First-principles data

## ZnAl₁₀O₁₆ [No. 160]
r2SCAN0 results
density: 4.00 g/cm³
energy above competing phases: 33 meV/atom

## Y₃AlO₆ [No. 36]
r2SCAN results
density: 4.96 g/cm³
energy above competing phases: 15 meV/atom
cohesive energy: 7.04 eV/atom

## SrSn₂O₃ [No. 14]
r2SCAN+rVV10 results
density: 5.22 g/cm³
energy above competing phases: 110 meV/atom
cohesive energy: 4.90 eV/atom

## VOF₂ [No. 9]
r2SCAN+U results
density: 3.55 g/cm³
energy above competing phases: -14 meV/atom
experiment: VOF2 (phase not stated): density = 3.396 g/cm³ (293 K, pycnometry)

## Zr2Nb2C3 [P4/mmm]
r2SCAN results
density: 7.00 g/cm³
energy above competing phases: 208 meV/atom
cohesive energy: 7.34 eV/atom
states at Fermi level: 0.72 per eV per atom

## Ti₅Se₄ [No. 87]
r2SCAN results
density: 5.55 g/cm³
energy above competing phases: -16 meV/atom
cohesive energy: 4.90 eV/atom
states at Fermi level: 0.48 per eV per atom

## ZnGeAsP [No. 9]
r2SCAN results
density: 4.79 g/cm³
energy above competing phases: 3 meV/atom
cohesive energy: 3.16 eV/atom

## Pd₅Ag₂Sn [No. 139]
r2SCAN results
density: 11.23 g/cm³
energy above competing phases: -9 meV/atom
cohesive energy: 3.98 eV/atom
states at Fermi level: 0.16 per eV per atom